DFT results

formula & symmetry & case & functional & result \\
\hline
Au$_{3}$Sb(NO$_{2}$)$_{4}$(NO$_{3}$)$_{16}$ & P$\bar{1}$, No. 2 & (01$\bar{1}$) slab & r2SCAN+rVV10 & γ$_{surf}$ 0.18 J m-2 \\
yttrium platinum germanide (Y$_{2}$Pt$_{5}$Ge$_{3}$) & Ibam, No. 72 & - & r²SCAN & formation enthalpy -0.94 eV per atom \\
ordered MoTe$_{0.5}$Se$_{1.5}$ & P3m1, No. 156 & (11$\bar{2}$0) slab & r2SCAN+D4 & γ$_{surf}$ 1.62 J m-2 \\
BaMg2Au3 & P6/mmm & (10-10) surface & r²SCAN & electron work function 2.57 eV \\